Computed values

trigonal Al$_{8}$CaSr$_{3}$ in P3m1 was studied in r²SCAN, where its DOS(E$_{F}$) equals 0.48 per eV per atom.

Ni2RhZnC in P4/mmm was studied in r²SCAN, where its average net Bader charge per Ni atom equals 0.28 e, its average net Bader charge per Rh atom equals -0.06 e, its average net Bader charge per Zn atom equals 0.44 e and its average net Bader charge per C atom equals -0.95 e.

La2O2(SeO4) in C2/c was studied in HSE06, where its calculated bandgap energy equals 5.24 eV.

Within r2SCAN+U, orthorhombic FeRbO$_{2}$ in Pbca is found to have a density-of-states mass of conduction electrons of 30 m₀, a N$_{C}$ (300 K) of 4.1e+21 cm⁻³, an energy separation to the next conduction band of the same spin of 0.00 eV, a m$_{h}$* of 18 m₀, a valence-band density-of-states effective mass of 20 m₀ and an effective valence band density of states (300 K) of 2.2e+21 cm⁻³.

Within r²SCAN, rhombohedral HfSc$_{2}$YS$_{6}$ in R3 is found to have a closest Hf–S contact distance of 2.55 Å, a closest Sc–S contact distance of 2.55 Å and a closest Y–S contact distance of 2.68 Å.

monoclinic Au$_{3}$Ag$_{2}$Ge in P2$_{1}$/m was studied in r²SCAN, where its ρλ product along the least favorable axis equals 22.8 ×10⁻¹⁶ Ω m².

monoclinic RuK$_{2}$F$_{5}$ in C2/m was studied in r²SCAN, where its total magnetic moment per atom equals 0.00 μB/atom.

rhombohedral Co$_{3}$FeTi$_{2}$ in R$\bar{3}$m was studied in r²SCAN, where its shear modulus of elasticity equals 71.5 GPa, its elastic modulus (E) equals 187 GPa, its Poisson's ratio (μ) equals 0.31, its D$_{calc}$ equals 7.15 g/cc, its B equals 164 GPa and its universal elastic anisotropy (A$_{U}$) equals 1.0.

monoclinic BiBa$_{5}$At$_{5}$ in C2/m was studied in r2SCAN+rVV10, where its Fermi-level density of states g(E$_{F}$) in the presence of SOC equals 0.48 per eV per atom.

Ni3Zn2Ge in Cmmm was studied in r²SCAN, where its cell volume per atom equals 11.8 Å3/atom.

Within r2SCAN+rVV10, C14H18Cl2N2O2 in P-1 is found to have a C$_{11}$ of 37.0 GPa, a C$_{12}$ of 9.8 GPa, a C$_{13}$ of 8.2 GPa, a C$_{22}$ of 41.5 GPa, a C$_{23}$ of 17.5 GPa and a C$_{33}$ of 21.6 GPa.

tetragonal AgPd$_{6}$Ti in P4/mmm was studied in r²SCAN, where its 3d-projected local density of states at the Fermi level per eV per titanium atom equals 0.82, its 4d-projected local density of states at the Fermi level per eV per palladium atom equals 0.77 and its 4d-projected local density of states at the Fermi level per eV per silver atom equals 0.13.

Within r²SCAN, orthorhombic GaTh in Pnma is found to have a total magnetic moment per atom of 0.17 μB/atom.

Within r²SCAN, monoclinic Zn$_{2}$CdS$_{3}$ in Cc is found to have a C$_{11}$ of 118 GPa, a C$_{12}$ of 54.1 GPa, a C$_{13}$ of 44.4 GPa, a C$_{22}$ of 118 GPa, a C$_{23}$ of 45.2 GPa and a C$_{33}$ of 122 GPa.

Within r2SCAN+rVV10, Li2CaSnBr6 in R3 is found to have a hole eff. mass (ab plane) of 2.6 m₀ and a hole effective mass along c of 14 m₀.

triclinic C$_{12}$H$_{10}$BiCl$_{3}$N$_{2}$ in P$\bar{1}$ was studied in r2SCAN+rVV10, where its shear modulus of elasticity equals 9.4 GPa, its elastic modulus (E) equals 24.3 GPa, its Poisson's ratio (μ) equals 0.30, its D$_{calc}$ equals 2.45 g/cc, its B equals 13.6 GPa and its universal elastic anisotropy (A$_{U}$) equals 17.